Computed values

| crystal | space group | system | functional | remark | result |
|---|---|---|---|---|---|
| GaN | - | F$_\text{N}$–Sc$_\text{Ga}$ pair, net magnetization 1 μB (q = +1), 0 μB (q = 0) | DFT (r2SCAN) | one charge is never the lowest (negative U); it has rearranged away from the named sites; such energies were too low in their lab check | vertical photoionization energy (electron release from charge 0) 1.73 eV; vertical emission energy if radiative (hole capture at charge 0) 0.64 eV |
| gas-phase protolysis Ni(CH2CHCH2)Cp + HN(CH3)2 → Ni(N(CH3)2)Cp + CH3CHCH2 | - | - | transition-state theory with Eckart tunneling on ωB97M-V//ωB97X-D3(BJ) | this method missed its lab check on rates; needs a change of spin, so may be far slower | log10 of the rate constant in cm³ molecule⁻¹ s⁻¹ (100 °C, triplet path, high-pressure limit) -25.4; log10 of the rate constant in cm³ molecule⁻¹ s⁻¹ (200 °C, triplet path, high-pressure limit) -23.0; log10 of the rate constant in cm³ molecule⁻¹ s⁻¹ (300 °C, triplet path, high-pressure limit) -21.3; log10 of the rate constant in cm³ molecule⁻¹ s⁻¹ (400 °C, triplet path, high-pressure limit) -20.1 |
| monoclinic ZrO$_{2}$ | P2$_{1}$/c, monoclinic | Si$_\text{Zr}$–O$_\text{i}$ pair, charge +1, spin 1/2, about C1 symmetry, nucleus: O with 1 O at 1.32 Å and 2 Zr at 2.24 to 2.55 Å, 1.32 Å from the atom with the most spin | hybrid DFT (HSE06) | - | principal ¹⁷O hyperfine value (smallest in size) 32.0 MHz; principal ¹⁷O hyperfine value (middle in size) 36.7 MHz; principal ¹⁷O hyperfine value (largest in size) -156 MHz; core-polarization part of the isotropic ¹⁷O hyperfine coupling 51.1 MHz |
| H interstitial in 3:1:2 (In:Si:Zn) amorphous In-Si-Zn oxide | - | structure 3, 145 atoms per cell | DD-PBE0 + transition-state theory with r2SCAN prefactors | a learned potential made the glass; the activation energy is too high, to judge by measurements on In-Ga-Zn oxides | log10 of the defect's diffusivity in cm²/s (at 100 °C, Fermi level at the conduction band minimum, with trapping at charge -1) -19.6; log10 of the defect's diffusivity in cm²/s (at 200 °C, Fermi level at the conduction band minimum, with trapping at charge -1) -15.7; log10 of the defect's diffusivity in cm²/s (at 300 °C, Fermi level at the conduction band minimum, with trapping at charge -1) -13.2; log10 of the defect's diffusivity in cm²/s (at 400 °C, Fermi level at the conduction band minimum, with trapping at charge -1) -11.4 |
| amorphous indium gallium oxide with an atomic In:Ga ratio of 1:5 | - | Ga atom (with a share of the trapped electrons; neighbours O at 1.84, 1.88 and 1.91 Å; nearest metal In at 2.62 Å; 2.62 Å from the defect) at an O vacancy holding one H (charge -1; as H on metal; the missing O was bonded to 3 Ga; nearest metals Ga at 1.8 Å, Ga at 1.8 Å, Ga at 2.6 Å, Ga at 3.4 Å and Ga at 3.5 Å) | LAK on r2SCAN geometries | such values missed their lab check; a learned potential made the glass; metals trap two of the electrons, and in HSE06 such forms are almost never as stable as charge +1; includes a lasting rearrangement of the glass; the sign means little, as η is near 1 | quadrupole coupling C_Q of ⁷¹Ga -16.3 MHz; field-gradient asymmetry η 0.95 |
| thermal ALD of NiAl on Al-terminated NiAl(100) from Ni(tmeda)Cl2, then Al(N(CH3)2)3, then H2 | - | doses: 10 Pa for 2 s then 100 Pa for 10 s then 100 Pa for 10 s, with 5 s purges, tmeda: tetramethylethylenediamine | a mean-field microkinetic model on RPBE//rev-vdW-DF2 (worse than guessing on published processes) | this model missed its lab check; growth from the precursor alone may be false; the precursor already loosens a ligand as it lands; the model has no sink for the precursor's carbon, so any that stays limits growth; the precursor may be bound too weakly, as this method favours another spin; saturation is unsure, as dense layers rebuild the surface; self-limited growth, off the film's composition, with solid C favoured; the amount may depend on the film's assumed reach | net Al growth per cycle (200 °C) 20 atoms/nm²; net Ni growth per cycle (200 °C) 14 atoms/nm²; net Al growth per cycle (300 °C) 41 atoms/nm²; net Ni growth per cycle (300 °C) 23 atoms/nm² |
| orthorhombic Pmc2₁ MgZnO$_{2}$ with In at 1.3×10²¹ cm⁻³ on 6.25% of Zn sites | - | non-SOC calculation, ordered alloy host at its undoped r2SCAN lattice constants, periodic neutral impurity array | DFT (r2SCAN) | not checked against measurements | dopant scattering potential for electrons (rms matrix element times cell volume, between states 0.74 Å⁻¹ apart and 1.26 eV from the band edge) 160 eV Å³ |
| gaseous TiPh(OMe)3 | - | name: trimethoxo(phenyl)titanium | ωB97X-D3(BJ) | - | Hirshfeld charge on the Ti atom 0.61 e; Hirshfeld charge on the phenyl ligand -0.17 e; Hirshfeld charge on each methoxo ligand -0.15 e |
| (0001) face of beta-Si$_{3}$N$_{4}$ carrying 6.0 NH$_{2}$ sites and 6.0 NH sites per nm² | - | band of the N-H stretch of hydrogen-bonded NH bonded to two Si (the lower in wavenumber of 2 such; one mode per cell) at the reacting site after the step N-H* + SiHCl3 → N-SiHCl2* + HCl, lateral cell size 1.5 nm² | r2SCAN+rVV10 | the product may have lower forms | mean length of the stretching bonds 1.029 Å; Cartesian force constant between the bond's two atoms (along the bond) 34.4 eV/Å²; hydrogen-bond length from H to N 1.90 Å |
| self-trapped holes (a peroxide at charge +2) in amorphous In-Ga-Zn oxide (In:Ga:Zn = 2:3:1) | - | on atoms within a few Å of an O site at the VBM, initially bonded to Ga (1.90 Å), Zn (1.96 Å) and In (2.09 Å) | DFT (r2SCAN) | a learned potential made the glass; not checked against measurements, and a related check on crystals missed; a single hole may be bound too weakly; one site in one model | transition level below conduction band (+2/+1) 1.00 eV; transition level above valence band (+2/+1) 0.68 eV |
| SiHF$_{2}$(ads) on Rh(100) | - | - | rev-vdW-DF2 | this method missed its lab check | formation energy (against HF(g), SiH4(g) and H2(g)) -3.61 eV |
| bare C54-TiSi2(001) | - | O atom (bonded to S, and to Si and Ti of the surface) of intact adsorbed SO2, coverage 0.64 per nm² | RPBE ΔSCF on r2SCAN+rVV10 geometries | not checked against measurements; the thin slab distorts; the surface is metastable, as it has a lower form; at best metastable, as a reacted form is lower | core-level O 1s binding-energy shift (relative to O bonded to S in gaseous SO2, after adding the adsorbate-free surface's work function) -4.16 eV |